First-principles data

According to r2SCAN with HSE06 band edges, a crystalline Hf₃AlN₄ gate on Al₂O₃, interfacial oxygen 2 nm⁻² (remark: a learned potential made the glass; doubtful) has a hole barrier of 4.896 eV.
At the r2SCAN with HSE06 band edges level, largely disordered Al3Hf on amorphous HfO2 with 7 O/nm² between them (remark: a learned potential made the glass; doubtful) shows a hole barrier of 4.545 eV.